Calculated properties

GGA-PBEsol run on MnP-type zirconium monotelluride finished: θD from elastic constants = 295.2 K
MACE-MPA-0 (machine-learned potential) run on Cr3Fe2Ir4 (space group Immm) (remark: not the ground state) finished: θD from elastic constants = 430.5 K
GGA-PBEsol run on CaYCu2Ga4 (space group Amm2) finished: θD from elastic constants = 364.1 K
GGA-PBEsol run on Hf3WC4 (space group C2/m) finished: θD from elastic constants = 568.0 K
PET-OMat-S (machine-learned potential) run on Sr2Ni6Sn (space group C2/m) finished: θD from elastic constants = 253.8 K
GGA-PBEsol run on LaIrZn (space group Pnma) finished: θD from elastic constants = 213.6 K
HSE12s run on Sc6CuAuAl4 (space group I4/mmm) finished: θD from elastic constants = 406.1 K
GGA-PBEsol run on Mg2Rh3In (space group Cmmm) finished: θD from elastic constants = 394.7 K
r²SCAN run on LaCu3P2 (space group C2/m) finished: θD from elastic constants = 305.1 K
GGA-PBEsol run on HfMoZr4N6 (space group Pm) finished: θD from elastic constants = 618.1 K
GGA-PBEsol run on La2PdZn (space group P21/m) finished: θD from elastic constants = 139.2 K
GGA-PBEsol run on Hf2Ta3VC6 (space group C2/m) finished: θD from elastic constants = 605.4 K
HSE run on AlGaTeSe4 (space group I-4) finished: θD from elastic constants = 217.3 K
GGA-PBEsol run on TaRuCu2 (space group I4/mmm) finished: θD from elastic constants = 347.0 K
GGA-PBEsol run on La4RhIn (space group C2/c) finished: θD from elastic constants = 149.4 K
GGA-PBEsol run on TiNiAl6 (space group C2/m) finished: θD from elastic constants = 476.3 K
GGA-PBEsol run on Li2BaSrSb2 (space group P-3m1) finished: θD from elastic constants = 255.7 K
PET-MAD-S 1.6 (machine-learned potential) run on Ag4Zn4In3Ga (space group P3m1) finished: θD from elastic constants = 135.3 K
PET-MAD-S 1.6+D3(BJ) (machine-learned potential) run on ZnHg2SSe2 (space group Cmc2_1) finished: θD from elastic constants = 178.7 K
r²SCAN run on Sc3NiZn2 (space group P2/m) finished: θD from elastic constants = 383.9 K
GGA-PBEsol run on PtNi4CuAl4 (space group Amm2) finished: θD from elastic constants = 399.4 K
PET-OMat-S (machine-learned potential) run on Ta2Ti3Ru7 (space group P3m1) finished: θD from elastic constants = 272.2 K
r²SCAN run on Ca4MgTe4S (space group Immm) finished: θD from elastic constants = 282.3 K
GGA-PBEsol run on WMo2Ga (space group P4_2/mmc) finished: θD from elastic constants = 442.4 K
MACE-MPA-0 (machine-learned potential) run on Nb4Te5S (space group Cm) finished: θD from elastic constants = 217.6 K
PET-OMAD-S (machine-learned potential) run on Si8C2Sn5Ge (space group Amm2) finished: θD from elastic constants = 343.6 K
GGA-PBEsol run on Au3Sn2Bi (space group P2_1/m) finished: θD from elastic constants = 105.3 K
GGA-PBEsol run on Ca5MnP4 (space group Cm) (remark: not the ground state) finished: θD from elastic constants = 385.9 K
GGA-PBEsol run on LaRhGe (space group C2/m) finished: θD from elastic constants = 248.7 K
GGA-PBEsol run on PbSn3Te2Se2 (space group Cmmm) finished: θD from elastic constants = 222.6 K
PET-OMAD-S (machine-learned potential) run on NaSrPb3B3N6 (space group R-3m) finished: θD from elastic constants = 395.9 K
GGA-PBEsol run on Pt4AuSn (space group P2_1/m) finished: θD from elastic constants = 213.7 K